{"compound": "AsMgPd", "space_group": "#129", "method": "r²SCAN", "interband ε2 (3 eV)": 13, "interband ε2 (5 eV)": 8.2}
{"compound": "GeRhRuTa", "space_group": "#119", "method": "r²SCAN", "interband ε2 (3 eV)": 29, "interband ε2 (5 eV)": 15}
{"compound": "RhSi₃Tb₂", "space_group": "#194", "method": "r²SCAN", "interband ε2 (3 eV)": 13, "interband ε2 (5 eV)": 9.5}
{"compound": "V4Cr3Rh", "space_group": "P4/mmm", "method": "r²SCAN", "interband ε2 (0.5 eV)": 81, "interband ε2 (0.75 eV)": 49, "interband ε2 (1 eV)": 39, "interband ε2 (1.25 eV)": 32, "interband ε2 (1.5 eV)": 31, "interband ε2 (2 eV)": 29}
{"compound": "Al₂GaYbZn", "space_group": "#107", "method": "r²SCAN", "interband ε2 (0.5 eV)": 76, "interband ε2 (0.75 eV)": 52, "interband ε2 (1 eV)": 31, "interband ε2 (1.25 eV)": 33, "interband ε2 (1.5 eV)": 17, "interband ε2 (2 eV)": 23}
{"compound": "Pd14ZnAl", "space_group": "P4/mmm", "method": "r²SCAN", "interband ε2 (0.5 eV)": 95, "interband ε2 (0.75 eV)": 68, "interband ε2 (1 eV)": 52, "interband ε2 (1.25 eV)": 36, "interband ε2 (1.5 eV)": 27, "interband ε2 (2 eV)": 19}
{"compound": "Mg₈Pd₂Sn₃", "space_group": "#65", "method": "r²SCAN", "interband ε2 (3 eV)": 12, "interband ε2 (5 eV)": 3.5}
{"compound": "ordered Hf₂In₀.₅Al₀.₅", "space_group": "#12", "method": "r²SCAN", "interband ε2 (0.5 eV)": 46, "interband ε2 (0.75 eV)": 38, "interband ε2 (1 eV)": 33, "interband ε2 (1.25 eV)": 29, "interband ε2 (1.5 eV)": 26, "interband ε2 (2 eV)": 21}
{"compound": "cubic Laves phase Ni₂Np", "method": "r²SCAN", "interband ε2 (0.5 eV)": 68, "interband ε2 (0.75 eV)": 65, "interband ε2 (1 eV)": 63, "interband ε2 (1.25 eV)": 56, "interband ε2 (1.5 eV)": 43, "interband ε2 (2 eV)": 26}
{"compound": "Mg3Rh2Cd3", "space_group": "P-62m", "method": "r²SCAN", "interband ε2 (3 eV)": 16, "interband ε2 (5 eV)": 3.6}
{"compound": "Ag₃Ca₃Ga₈", "space_group": "#71", "method": "r²SCAN", "interband ε2 (0.5 eV)": 32, "interband ε2 (0.75 eV)": 27, "interband ε2 (1 eV)": 34, "interband ε2 (1.25 eV)": 26, "interband ε2 (1.5 eV)": 29, "interband ε2 (2 eV)": 29}
{"compound": "Cu₃Ge₄Y₂Zn", "space_group": "#115", "method": "r²SCAN", "interband ε2 (0.5 eV)": 39, "interband ε2 (0.75 eV)": 20, "interband ε2 (1 eV)": 28, "interband ε2 (1.25 eV)": 22, "interband ε2 (1.5 eV)": 22, "interband ε2 (2 eV)": 24}
{"compound": "Ga₂Pd₃Sc", "space_group": "#164", "method": "r²SCAN", "interband ε2 (3 eV)": 10, "interband ε2 (5 eV)": 8.8}
{"compound": "RhSe2", "space_group": "Pnnm", "method": "r²SCAN", "interband ε2 (0.5 eV)": 34, "interband ε2 (0.75 eV)": 28, "interband ε2 (1 eV)": 14, "interband ε2 (1.25 eV)": 6.9, "interband ε2 (1.5 eV)": 6.7, "interband ε2 (2 eV)": 12}
{"compound": "Hf₃Ir₄Sc", "space_group": "#47", "method": "r²SCAN", "interband ε2 (0.5 eV)": 33, "interband ε2 (0.75 eV)": 27, "interband ε2 (1 eV)": 21, "interband ε2 (1.25 eV)": 18, "interband ε2 (1.5 eV)": 17, "interband ε2 (2 eV)": 20}
{"compound": "Au₂CuLi", "space_group": "#123", "method": "r²SCAN", "interband ε2 (3 eV)": 7.9, "interband ε2 (5 eV)": 4.2}
{"compound": "Ca5Al2Sn5", "space_group": "C2/m", "method": "r²SCAN", "interband ε2 (0.5 eV)": 37, "interband ε2 (0.75 eV)": 42, "interband ε2 (1 eV)": 30, "interband ε2 (1.25 eV)": 25, "interband ε2 (1.5 eV)": 24, "interband ε2 (2 eV)": 22}
{"compound": "Ga₉In₂Sn", "space_group": "#123", "method": "r²SCAN", "interband ε2 (3 eV)": 5.3, "interband ε2 (5 eV)": 1.1}
{"compound": "AgAu₂Ga", "space_group": "#123", "method": "r²SCAN", "interband ε2 (0.5 eV)": 44, "interband ε2 (0.75 eV)": 46, "interband ε2 (1 eV)": 24, "interband ε2 (1.25 eV)": 23, "interband ε2 (1.5 eV)": 19, "interband ε2 (2 eV)": 15}
{"compound": "Al₃NZr₅", "space_group": "#193", "method": "r²SCAN", "interband ε2 (0.5 eV)": 54, "interband ε2 (0.75 eV)": 37, "interband ε2 (1 eV)": 28, "interband ε2 (1.25 eV)": 29, "interband ε2 (1.5 eV)": 27, "interband ε2 (2 eV)": 19}
{"compound": "CuLa₂Pt₄Si₃", "space_group": "#115", "method": "r²SCAN", "interband ε2 (3 eV)": 12, "interband ε2 (5 eV)": 8.8}
{"compound": "Ag₂BaLaSb₂", "space_group": "#164", "method": "r2SCAN+rVV10", "interband ε2 (3 eV)": 11, "interband ε2 (5 eV)": 8.0}
{"compound": "B₄NbTi₃", "space_group": "#38", "method": "r²SCAN", "interband ε2 (0.5 eV)": 17, "interband ε2 (0.75 eV)": 15, "interband ε2 (1 eV)": 17, "interband ε2 (1.25 eV)": 16, "interband ε2 (1.5 eV)": 18, "interband ε2 (2 eV)": 19}
{"compound": "AgAl₂Au₂Ca", "space_group": "#164", "method": "r²SCAN", "interband ε2 (0.5 eV)": 61, "interband ε2 (0.75 eV)": 46, "interband ε2 (1 eV)": 27, "interband ε2 (1.25 eV)": 20, "interband ε2 (1.5 eV)": 14, "interband ε2 (2 eV)": 13}
{"compound": "BaY2Rh9", "space_group": "R-3m", "method": "r²SCAN", "interband ε2 (3 eV)": 14, "interband ε2 (5 eV)": 6.5}
{"compound": "NbSi₂Zr", "space_group": "#26", "method": "r²SCAN", "interband ε2 (0.5 eV)": 80, "interband ε2 (0.75 eV)": 36, "interband ε2 (1 eV)": 25, "interband ε2 (1.25 eV)": 28, "interband ε2 (1.5 eV)": 27, "interband ε2 (2 eV)": 18}
{"compound": "Fe₄NiRh₅", "space_group": "#123", "method": "r²SCAN", "interband ε2 (0.5 eV)": 27, "interband ε2 (0.75 eV)": 32, "interband ε2 (1 eV)": 35, "interband ε2 (1.25 eV)": 30, "interband ε2 (1.5 eV)": 30, "interband ε2 (2 eV)": 29}
{"compound": "AuCa₅Pd₂", "space_group": "#140", "method": "r²SCAN", "interband ε2 (3 eV)": 4.6, "interband ε2 (5 eV)": 3.7}
{"compound": "Mg2HfFeRh4", "space_group": "P4/mmm", "method": "r²SCAN", "interband ε2 (3 eV)": 16, "interband ε2 (5 eV)": 9.1}
{"compound": "AuCIrSc₂", "space_group": "#123", "method": "r²SCAN", "interband ε2 (3 eV)": 8.8, "interband ε2 (5 eV)": 10}
{"compound": "Sr2CaAu6", "space_group": "P6/mmm", "method": "r²SCAN", "interband ε2 (3 eV)": 7.4, "interband ε2 (5 eV)": 4.3}
{"compound": "Ca₂Ga₄Pd₃", "space_group": "#64", "method": "r²SCAN", "interband ε2 (0.5 eV)": 98, "interband ε2 (0.75 eV)": 61, "interband ε2 (1 eV)": 47, "interband ε2 (1.25 eV)": 28, "interband ε2 (1.5 eV)": 20, "interband ε2 (2 eV)": 12}